First-principles data

[r2SCAN+rVV10] dolomite-type SrSn(BO3)2 in R-3: incompressibility = 122 GPa
[r2SCAN+D4] HgAu₂ in Cmcm, No. 63: incompressibility = 87 GPa
[DFT (r2SCAN)] Pt₂Ge in I4/mmm, No. 139: incompressibility = 198 GPa
[DFT (r2SCAN)] ErScAl in I4/mmm: incompressibility = 64 GPa
[DFT (r2SCAN)] VCo2 in P42/mnm: incompressibility = 205 GPa
[DFT (r2SCAN)] Sn₉Ta₇Ti₁₁C₁₂ in P31m, No. 157: incompressibility = 158 GPa
[DFT (r2SCAN)] Os₆Th₂Sr₂NaSi₆ in I4/mmm, No. 139: incompressibility = 59 GPa
[DFT (r2SCAN)] BiPbKTeO₆ in P2₁, No. 4: incompressibility = 76 GPa
[r2SCAN+rVV10] Al₂Si₇C₇N₂ in P3m1, No. 156: incompressibility = 224 GPa
[DFT (r2SCAN)] TlRh3O6 in Cmmm: incompressibility = 209 GPa
[DFT (r2SCAN)] RaH₂ in Fm3̄m, No. 225: incompressibility = 26 GPa
[DFT (r2SCAN)] TiMg₆O₈ in Fm3̄m, No. 225: incompressibility = 148 GPa
[DFT (r2SCAN)] Ir3Si4 in Pnma: incompressibility = 192 GPa
[DFT (r2SCAN)] TiZr₄Ge₃ in I4/mcm, No. 140: incompressibility = 131 GPa
[DFT (r2SCAN)] CdMg₃Na₄H₁₂ in P1̄, No. 2: incompressibility = 41 GPa
[DFT (r2SCAN)] Pt₂V₄C₃ in P3̄m1, No. 164: incompressibility = 272 GPa
[r2SCAN+rVV10] Zn₂Sr₃As₂S₂ in C2/c, No. 15: incompressibility = 54 GPa
[DFT (r2SCAN)] Cu3TaTe4 in P-43m: incompressibility = 34 GPa
[DFT (r2SCAN)] Be₃Ac₄O₉ in R3, No. 146: incompressibility = 119 GPa
[r2SCAN+rVV10] Be₅Cd₂Mg₃Te₁₀ in P1, No. 1: incompressibility = 49 GPa
[DFT (r2SCAN)] AuTa₃₆Si₁₇C₁₈ in P6̄m2, No. 187: incompressibility = 235 GPa
[DFT (r2SCAN)] NbZrSrBaO₆ in F4̄3m, No. 216: incompressibility = 175 GPa
[DFT (r2SCAN)] Ta₄GaInTe₄ in P2/m, No. 10: incompressibility = 20 GPa
[DFT-PBEsol] Pt₄ErLa in F4̄3m, No. 216: incompressibility = 176 GPa
[r2SCAN+rVV10] Sn₂SbTe in P4/nmm, No. 129: incompressibility = 52 GPa
[DFT (r2SCAN)] Ti₈Ag₂N₉ in P3̄m1, No. 164: incompressibility = 223 GPa
[r2SCAN+rVV10] BeAl6As4Se4 in F-43m: incompressibility = 66 GPa
[DFT (r2SCAN)] AlTi4N3 in P63/mmc: incompressibility = 213 GPa; vs lab value: bulk modulus = 185 GPa (sound velocities)
[r2SCAN+U] Sr8Mn7VSe8O48 in P312: incompressibility = 117 GPa
[DFT (r2SCAN)] MnYNaO₄ in Pbcm, No. 57: incompressibility = 125 GPa
[DFT (r2SCAN)] AlIrDy₄ in F4̄3m, No. 216: incompressibility = 72 GPa
[DFT (r2SCAN)] PuNaO₃ in Pnma, No. 62: incompressibility = 94 GPa